DFT results

When the v(O)-N(O) complex in A-type lanthanum(III) oxide (charge state +1, O site with 4 La neighbours at 2.37–2.45 Å and O site with 6 La neighbours at 2.73 Å) is calculated with r2SCAN (remark: such values missed their lab check, which had only other elements), the initial-state La 3d core-level binding energy shift relative to the pristine crystal for an atom 6.3 Å from the defect center is 0.18 eV.